{"formula": "oxygen-vacancy–chlorine complex near the interface of an amorphous Al2O3 film on amorphous InGa3Zn2O8", "case": "at a depth of 0.7 Å in amorphous Al2O3 from interface 1", "xc": "HSE", "remark": "one site in one model", "net spin moment (charge state +1) [μB]": 0.00, "length of the Cl atom's shortest bond, to Al (charge state +1) [Å]": 2.192, "intrinsic atomic orbital (IAO) charge of the Cl atom (charge state +1) [e]": -0.09}
{"formula": "Ru(0001) with 6.0×10¹⁴ cm⁻² Cl adsorbed on the terrace", "case": "etch step *RuCl + *Cl → RuCl2(g) (the Ru is an adatom, and takes Cl from the terrace), simulation cell with a 1.01 nm² cross-section parallel to the surface", "xc": "r2SCAN+rVV10", "Bader charge of the reacting Cl atom at the transition state [e]": -0.47}
{"formula": "gas-phase reaction GeH3(CF3) → GeH2(CF3) + H", "xc": "r2SCAN-D4//PBE0-D3(BJ)", "bond dissociation enthalpy at 298 K [kJ/mol]": 346.3}
{"formula": "ZrC", "sg": "Fm-3m", "case": "Cu dopant on a C site, element-rich limits at μi = μi(pure element) or where a vacancy formation energy reaches zero, other compounds neglected", "xc": "RPBE on r2SCAN geometries", "remark": "not checked against measurements", "solution energy (Zr-rich, Cu from bulk Cu) [eV]": 1.95, "solution energy (C-rich, Cu from bulk Cu) [eV]": 2.82}